DFT results

Within TASK on r2SCAN geometries, germanium (space group Fd-3m) substitutionally doped with magnesium to 3.4×10²⁰ atoms/cm³ (0.781 atomic percent) (periodic arrangement of neutral dopant atoms, undoped bulk r2SCAN cell dimensions, without spin-orbit coupling, E_CBM evaluated at L) (remark: the same calculation in HSE06 missed its lab check; the band is ill-defined at some k-points; the mass is rough, as the band is strongly mixed) is found to have a m*_opt (holes) of 0.326 m₀ and an unscreened plasma frequency of 1.70 eV.

Within HSE06 on r2SCAN+rVV10 geometries, γ-InSe:As (R3m) with 3.12% of Se replaced by As (5.3 × 10^20 cm^-3) (bulk layered crystal, periodic neutral dopants, site beside 3 In (lower half of its layer, along z), undoped r2SCAN+rVV10 lattice, site symmetry 3m, no SOC) (remark: this method missed its lab check; another form is close in energy, and other methods may prefer it; the mass is rough, as the band is strongly mixed) is found to have a m*_opt (holes) of 0.528 m₀ and an unscreened plasma frequency of 1.18 eV.

F-43m GaP containing 3.9×10²⁰ cm⁻³ of C_P defects (1.56% of P sites) (neutral dopants in a periodic supercell, undoped r2SCAN lattice parameters, without SOC) was studied in TASK on r2SCAN geometries (remark: the same calculation in HSE06 missed its lab check), where its m*_opt (holes) equals 0.430 m₀ and its unscreened plasma frequency equals 1.11 eV.

Within TASK on r2SCAN geometries, Si3Ge (P-4m2) with Be on 6.25% of the Ge sites (7.5×10²⁰ cm⁻³) (ordered alloy, periodic array of neutral dopants, at the undoped r2SCAN lattice, no spin-orbit coupling) (remark: the same calculation in HSE06 missed its lab check) is found to have a m*_opt (holes) of 0.350 m₀ and an unscreened plasma frequency of 2.44 eV.

Within TASK on r2SCAN geometries, BP:Ge (F-43m, [Ge] = 2.7×10²¹ cm⁻³, 6.25% of the P sublattice) (neutral dopants in a periodic supercell, undoped r2SCAN lattice parameters, without SOC) (remark: the same calculation in HSE06 missed its lab check) is found to have a m*_opt (holes) of 0.411 m₀ and an unscreened plasma frequency of 3.00 eV.

F-43m BP containing 6.7×10²⁰ cm⁻³ of C_P defects (1.56% of P sites) (neutral dopants in a periodic supercell, undoped r2SCAN lattice parameters, without SOC) was studied in HSE06 on r2SCAN geometries (remark: this method missed its lab check), where its m*_opt (holes) equals 0.398 m₀ and its unscreened plasma frequency equals 1.52 eV.

Within r2SCAN on r2SCAN+rVV10 geometries, 2H-phase WSe2 (P63/mmc) with 1% P-for-Se substitution (dopant concentration 3.2×10²⁰ cm⁻³) (layered bulk, neutral dopants in a periodic supercell, undoped r2SCAN+rVV10 lattice parameters, without SOC) (remark: the same calculation in HSE06 missed its lab check; the mass is rough, as the band is strongly mixed; the sampled k-points may miss some valleys) is found to have a m*_opt (holes) of 0.960 m₀ and an unscreened plasma frequency of 0.681 eV.

2H-WSe2 (P63/mmc) with P on 2.08% of the Se sites (6.7×10²⁰ cm⁻³) (bulk layered crystal, periodic array of neutral dopants, at the undoped r2SCAN+rVV10 lattice, no spin-orbit coupling) was studied in TASK on r2SCAN+rVV10 geometries (remark: the same calculation in HSE06 missed its lab check; the sampled k-points may miss some valleys), where its m*_opt (holes) equals 0.861 m₀ and its unscreened plasma frequency equals 1.04 eV.

Within TASK on r2SCAN geometries, B-substituted diamond (Fd-3m, B/(B+C) = 0.781%, B content 1.4×10²¹ cm⁻³) (neutral dopants in a periodic supercell, undoped r2SCAN lattice parameters, without SOC) (remark: the same calculation in HSE06 missed its lab check) is found to have a m*_opt (holes) of 0.457 m₀ and an unscreened plasma frequency of 2.04 eV.

2H-phase MoS2 (P63/mmc) with 3.12% Nb-for-Mo substitution (dopant concentration 5.8×10²⁰ cm⁻³) (layered bulk, neutral dopants in a periodic supercell, undoped r2SCAN+rVV10 lattice parameters, without SOC) was studied in TASK on r2SCAN+rVV10 geometries (remark: the same calculation in HSE06 missed its lab check), where its m*_opt (holes) equals 0.825 m₀ and its unscreened plasma frequency equals 0.981 eV.